Al$_{2}$ZnCu$_{3}$ (001) (space group Imma), t$_{film}$ = 12.5 Å | DFT (PBEsol) | DOS within ~0.2 eV of E$_{F}$: 0.277 states/eV per atom
ZnCoIrZr (110) (space group F-43m), t$_{film}$ = 6.5 Å | r2SCAN meta-GGA | DOS within ~0.2 eV of E$_{F}$: 0.801 states/eV per atom
ordered LaPd$_{2}$In$_{0.5}$Al$_{0.5}$ (10-10) (space group P-3m1), t$_{film}$ = 7.8 Å | WC (remark: doubtful) | DOS within ~0.2 eV of E$_{F}$: 0.597 states/eV per atom
Ag$_{2}$AuLa$_{6}$ (space group P-3m1) | MS1 | DOS within ~0.2 eV of E$_{F}$: 0.900 states/eV per atom